Calculated properties

| Compound | System | Theory | Result |
|---|---|---|---|
| wurtzite AlN doped with 4.17% Sc on the cation sites | cell and ions relaxed to zero stress, single Al46Sc2N48 SQS cell | r²SCAN+rVV10 | Bader charge of Al (average) 2.50 e; Bader charge of Sc (average) 1.88 e; Bader charge of N (average) -2.47 e |
| Al0.67Sc0.33N, layered hexagonal, buckling suppressed by constraint, Lu dopant on 12.5% of cation sites | cell and ions relaxed to zero stress, single Al26Sc16Lu6N48 SQS cell | r²SCAN+rVV10 | Bader charge of Al (average) 2.50 e; Bader charge of Sc (average) 1.88 e; Bader charge of Lu (average) 1.92 e; Bader charge of N (average) -2.22 e |
| wurtzite-type AlN with La substituting 8.33% of the cations in c-axis-oriented columns | Al44La4N48 cell at its equilibrium lattice parameters | r²SCAN+rVV10 | Bader charge of Al (average) 2.49 e; Bader charge of La (average) 1.84 e; Bader charge of N (average) -2.44 e |
| Al0.67Sc0.33N, layered hexagonal, buckling suppressed by constraint, Y dopant on 12.5% of cation sites | cell and ions relaxed to zero stress, single Al26Sc16Y6N48 SQS cell | r²SCAN+rVV10 | Bader charge of Al (average) 2.50 e; Bader charge of Sc (average) 1.88 e; Bader charge of Y (average) 1.95 e; Bader charge of N (average) -2.22 e |
| zinc-blende-type AlN alloyed with Sr and Sn at cation fractions of 4.17% and 4.17%, respectively | cell and ions relaxed to zero stress, single Al44Sr2Sn2N48 SQS cell | r²SCAN+rVV10 | Bader charge of Al (average) 2.49 e; Bader charge of Sn (average) 1.98 e; Bader charge of Sr (average) 1.38 e; Bader charge of N (average) -2.42 e |
| Al,Ta co-doped antipolar orthorhombic Pbca Hf0.5Zr0.5O2 with 3.12% Al and 3.12% Ta on the cation sites | cell and ions relaxed to zero stress, single Hf15Zr15AlTaO64 SQS cell | r²SCAN+rVV10 | Bader charge of Al (average) 2.60 e; Bader charge of Hf (average) 2.73 e; Bader charge of Zr (average) 2.69 e; Bader charge of Ta (average) 3.04 e; Bader charge of O (average) -1.36 e |
| wurtzite AlN doped with 16.7% Er on the cation sites | cell and ions relaxed to zero stress, single Al40Er8N48 SQS cell | r²SCAN+rVV10 | Bader charge of Al (average) 2.49 e; Bader charge of Er (average) 1.90 e; Bader charge of N (average) -2.39 e |
| rock salt Al0.67Sc0.33N with Lu on 2.08% of the cation sites | stress-free, one quasi-random Al31Sc16LuN48 cell | r²SCAN+rVV10 | Bader charge of Al (average) 2.52 e; Bader charge of Sc (average) 1.89 e; Bader charge of Lu (average) 1.93 e; Bader charge of N (average) -2.30 e |
| zinc blende AlN with La on 16.7% of the cation sites | stress-free, one quasi-random Al40La8N48 cell | r²SCAN+rVV10 | Bader charge of Al (average) 2.48 e; Bader charge of La (average) 1.78 e; Bader charge of N (average) -2.36 e |
| titanium-doped zinc blende Al0.67Sc0.33N, 6.25% of cation sites, with vacancy compensation on 2.08% of cation sites | cell and ions relaxed to zero stress, single Al28Sc16Ti3N48 SQS cell | r²SCAN+rVV10 | Bader charge of Al (average) 2.48 e; Bader charge of Sc (average) 1.87 e; Bader charge of Ti (average) 2.00 e; Bader charge of N (average) -2.19 e |
| AlN in the flat-layer P6_3/mmc-type hexagonal structure (planarity imposed), with Mg on 16.7% and Zr on 16.7% of cation sites | cell and ions relaxed to zero stress, single Al32Mg8Zr8N48 SQS cell | r²SCAN+rVV10 | Bader charge of Al (average) 2.51 e; Bader charge of Mg (average) 1.70 e; Bader charge of Zr (average) 2.30 e; Bader charge of N (average) -2.34 e |
| halite-structured Al0.75Sc0.25N with a cation-site Mg occupancy of 6.25% and compensating nitrogen vacancies making up 2.08% of the N sublattice | cell and ions relaxed to zero stress, single Al33Sc12Mg3N47 SQS cell | r²SCAN+rVV10 | Bader charge of Al (average) 2.52 e; Bader charge of Sc (average) 1.89 e; Bader charge of Mg (average) 1.70 e; Bader charge of N (average) -2.36 e |
| lanthanum-doped zinc blende Al0.75Sc0.25N, 12.5 at.% on the cation sublattice | cell and ions relaxed to zero stress, single Al30Sc12La6N48 SQS cell | r²SCAN+rVV10 | Bader charge of Al (average) 2.48 e; Bader charge of Sc (average) 1.86 e; Bader charge of La (average) 1.78 e; Bader charge of N (average) -2.23 e |
| wurtzite Al0.83Sc0.17N doped with 2.08% In on the cation sites | cell and ions relaxed to zero stress, single Al39Sc8InN48 SQS cell | r²SCAN+rVV10 | Bader charge of Al (average) 2.50 e; Bader charge of In (average) 1.52 e; Bader charge of Sc (average) 1.89 e; Bader charge of N (average) -2.37 e |
| Ti-doped rocksalt Al0.75Sc0.25N with Ti on 18.8% of cation sites and charge-compensating cation vacancies on 6.25% | cell and ions relaxed to zero stress, single Al24Sc12Ti9N48 SQS cell | r²SCAN+rVV10 | Bader charge of Al (average) 2.53 e; Bader charge of Sc (average) 1.89 e; Bader charge of Ti (average) 2.06 e; Bader charge of N (average) -2.12 e |
| Pca2₁ HfO2 with 6.25% Al on cation sites, compensated by vacancies on 1.56% of O sites | (111) film, +2% epitaxial strain, one Hf30Al2O63 SQS supercell | r²SCAN+rVV10 | Bader charge of Al (average) 2.60 e; Bader charge of Hf (average) 2.73 e; Bader charge of O (average) -1.38 e |